According to HSE06@PBE, the (100) surface of HfGeO4 (space group Cmmm) (6.5 Å film) has a calculated energy gap of 3.1 eV.